aqueous [VO(C6H5O2)(OH)2] (tetrahedral, singlet, ligand bound by 1 phenolic O, protonated at phenolic O; ligand, in any protonation state: catecholate) was studied in ωB97M-V/SMD//B3LYP-D4 with no outer waters, where its Wiberg bond order from V to the ligand's phenolic O equals 0.86, its WBI(V–O_oxo) equals 2.02, its lowest V–OH Wiberg bond index equals 0.94 and its maximum V–OH Wiberg bond index equals 0.95.